formula	case	theory	remark	E$_{IS}$ relative to neutral DB + H$_{2}$(g) [eV]
O_2Ge≡Si• center near the SiO$_{2}$/Ge(001) interface	1.1 Å into the amorphous SiO2 from interface 2, total charge 0, reaction: Si• + H2 → Si-H + H	DFT-r2SCAN	one path at one site in one model; the bonds that change differ from those named; the released atom ends up bonded, not free; an end point may not be fully relaxed; the path dips below its start; the same calculation in HSE06 missed its lab check	-0.61